BaCa2S3 (space group #164) was studied in DFT (PBEsol), where its crystallographic density Dx equals 3.435 g/cm³, its mean nearest-neighbour distance equals 2.899 angstrom, its lattice parameter a equals 4.140 angstrom, its unit-cell edge length c equals 10.21 angstrom and its average distance from the Ca site to its 6 nearest neighbors equals 2.861 angstrom.
zinc-blende InP (space group F-43m) (-1% uniaxial strain along [110]) was studied in DFT (PBEsol), where its crystallographic density Dx equals 4.787 g/cm³, its mean nearest-neighbour distance equals 2.539 angstrom, its shortest center-to-vertex distance in the In coordination polyhedron equals 2.539 angstrom, its maximum first-shell In–neighbour separation r_max equals 2.545 angstrom and its mean ε_trans equals 0.280 %. In experiments on unstrained InP (F-43m), the density is 4.79 g/cm³ (theoretical density).
TaW5 (space group #65) was studied in DFT (PBE), where its crystallographic density Dx equals 18.55 g/cm³, its mean nearest-neighbour distance equals 2.750 angstrom, its lattice parameter a equals 3.199 angstrom, its b equals 4.534 angstrom, its unit-cell edge length c equals 13.58 angstrom and its average distance from the Ta site to its 8 nearest neighbors equals 2.796 angstrom.
PdZrP2 (space group P4/nmm) was studied in DFT (PBE), where its crystallographic density Dx equals 6.698 g/cm³, its mean nearest-neighbour distance equals 2.606 angstrom, its lattice parameter a equals 3.740 angstrom, its unit-cell edge length c equals 9.204 angstrom and its average distance from the Pd site to its 8 nearest neighbors equals 2.579 angstrom.
CdDyO6SbSr (space group #216) was studied in DFT (PBE), where its crystallographic density Dx equals 6.642 g/cm³, its mean nearest-neighbour distance equals 2.201 angstrom, its lattice parameter a equals 8.341 angstrom and its average distance from the Cd site to its 12 nearest neighbors equals 2.950 angstrom.
Within DFT (PBEsol), Se2SnZn (space group #166) is found to have a crystallographic density Dx of 6.412 g/cm³, a mean nearest-neighbour distance of 2.749 angstrom, a lattice parameter a of 3.967 angstrom, a unit-cell edge length c of 19.50 angstrom and an average distance from the Zn site to its 6 nearest neighbors of 2.683 angstrom.
Heusler MnPd2Sb (space group #225) (+1.6% uniaxial strain parallel to [001]) was studied in DFT (PBEsol), where its crystallographic density Dx equals 10.04 g/cm³, its mean nearest-neighbour distance equals 2.756 angstrom, its shortest center-to-vertex distance in the Mn coordination polyhedron equals 2.756 angstrom, its maximum first-shell Mn–neighbour separation r_max equals 2.756 angstrom and its mean ε_trans equals -0.836 %.
W3NbGe2Si6 (space group C2/m) was studied in DFT (PBE), where its crystallographic density Dx equals 9.224 g/cm³, its mean nearest-neighbour distance equals 2.651 angstrom, its lattice parameter a equals 8.684 angstrom, its b equals 3.272 angstrom, its unit-cell edge length c equals 12.71 angstrom and its lattice parameter β (conventional cell) equals 107.2 °.
RhNiAl2 (space group C2/m) was studied in DFT (PBEsol), where its crystallographic density Dx equals 6.869 g/cm³, its mean nearest-neighbour distance equals 2.502 angstrom, its lattice parameter a equals 8.002 angstrom, its b equals 2.835 angstrom, its unit-cell edge length c equals 4.715 angstrom and its lattice parameter β (conventional cell) equals 103.0 °.
Li3Ge2 (space group P4/mbm) was studied in r2SCAN meta-GGA, where its crystallographic density Dx equals 3.317 g/cm³, its mean nearest-neighbour distance equals 2.604 angstrom, its lattice parameter a equals 7.245 angstrom and its average distance from the Li site to its first coordination shell equals 2.729 angstrom.
MgPb5S4Se2 (space group #38) was studied in rev-vdW-DF2, where its crystallographic density Dx equals 7.156 g/cm³, its mean nearest-neighbour distance equals 2.721 angstrom, its lattice parameter a equals 4.310 angstrom, its b equals 4.119 angstrom, its unit-cell edge length c equals 35.20 angstrom and its average distance from the Mg site to its first coordination shell equals 2.404 angstrom.
S3SeW2 (space group #8) was studied in PBE+D3(BJ), where its crystallographic density Dx equals 8.358 g/cm³, its mean nearest-neighbour distance equals 2.426 angstrom, its lattice parameter a equals 12.40 angstrom, its b equals 3.188 angstrom, its unit-cell edge length c equals 5.515 angstrom and its lattice parameter β (conventional cell) equals 98.40 °.